Q: What does EAM (force field) give for ZrNi₆Pt₂ intermetallic (space group Immm)?
A: The volume is 12.5 Å³/atom.

Task: estimate the r2SCAN result for SiGeO4 (space group C2221).
Answer: volume 14.4 Å³/atom

Q: What does vdW-DF-cx give for Ba₂Ir₂SO₃ (space group Pm)?
A: The volume is 18.7 Å³/atom.

Task: estimate the PBEsol result for YNi₂CuGa₄ intermetallic (space group R3̄m).
Answer: volume 15.0 Å³/atom